Computed values

[HSE06 hybrid DFT] hexagonal MgHf2B6 (space group P6/mmm): elastic constant C33 = 445.5 GPa, elastic constant C44 = 201.5 GPa, Poisson's ratio (Hill average) = 0.133, longitudinal speed of sound in a polycrystal = 7.816 km/s, transverse speed of sound in a polycrystal = 5.087 km/s, elastic Debye temperature = 777.0 K
[HSE06+D3(BJ)] trigonal TiSnPtSe6 (space group P3m1), +1.2% (0001) biaxial strain: calculated band gap = 0.00 eV